Calculated properties

- amorphous InGaZnO4 of low density (5.53 g/cm³), In atom (bonded to 5 O at 2.11 to 2.18 Å), defect-free, quenched sample 8: LAK on r2SCAN geometries (remark: such values missed their lab check, which had only other elements; a learned potential made the glass) ¹¹⁵In NMR quadrupolar coupling parameter C_Q 241 MHz